Computed values

r2SCAN run on rhombohedral zinc gold fluoride (ZnAuF6) (space group No. 148) finished: quadrupole coupling size (Au) = 303 MHz, highest NQR line (Au) = 152 MHz